Q: What does LAK give for Al3PAs2 (P6_3mc, #186)?
A: The hole mass (harmonic mean over directions) is 0.375 m_e.

Task: estimate the r2SCAN result for BaCd2O3 (Immm, #71) (remark: doubtful).
Answer: hole mass (harmonic mean over directions) 0.869 m_e

Q: What does LDA give for SrCaWMoO8 (I-4, #82)?
A: The hole mass (harmonic mean over directions) is 2.386 m_e.

Task: estimate the HSEsol result for InGa4P5 (Imm2).
Answer: hole mass (harmonic mean over directions) 0.264 m_e

Task: estimate the PBEsol result for K2BiIO6 (Fm-3m, #225) (remark: doubtful: two programs disagree under PBEsol).
Answer: hole mass (harmonic mean over directions) 0.665 m_e

Q: What does r2SCAN+SOC give for BaSrCdCl6 (Imm2, #44) (remark: doubtful)?
A: The hole mass (harmonic mean over directions) is 1.590 m_e.

Q: What does HSE06 give for CaH4O2BrCl (Cm) (remark: doubtful)?
A: The hole mass (harmonic mean over directions) is 1.829 m_e.

Q: What does r2SCAN give for Ca5Mg3Si4 (P-43m) (remark: doubtful)?
A: The hole mass (harmonic mean over directions) is 2.955 m_e.

Q: What does r2SCAN give for Mg6ZrO8 (Fm-3m, #225) (remark: doubtful)?
A: The hole mass (harmonic mean over directions) is 2.026 m_e.

Task: estimate the PBEsol result for KInCl3 (R3, #146).
Answer: hole mass (harmonic mean over directions) 1.229 m_e, shear modulus (Hill average) 6.05 GPa, Young's modulus (Hill average) 16.39 GPa, elastic constant C11 30.50 GPa, elastic constant C12 18.92 GPa and elastic constant C13 15.55 GPa

Q: What does LDA give for CsBaCO3F (P-6m2, #187) (remark: doubtful)?
A: The hole mass (harmonic mean over directions) is 4.498 m_e.

Task: estimate the PBEsol result for Cu2ZnI4 (I-42m, #121).
Answer: hole mass (harmonic mean over directions) 0.531 m_e, shear modulus (Hill average) 12.87 GPa, Young's modulus (Hill average) 32.78 GPa, elastic constant C11 34.41 GPa and elastic constant C12 18.43 GPa